DFT results

According to HSE06 on r²SCAN geometries, an O atom (bonded to 1 In, 1 Ga and 1 Zn at 1.83 to 2.05 Å) (the higher in coupling of 2 such) in low-density a-InGaZnO4 (ρ = 5.24 g/cm³) (defect-free, melt-quenched sample 7) (remark: such values missed their lab check; a learned potential made the glass) has a ¹⁷O quadrupolar coupling constant C_Q of 4.98 MHz.